DFT results

## KAg3Cl4 (space group Pm-3m)
PET-OMAD-S (machine-learned potential) results
bulk modulus K: 43 GPa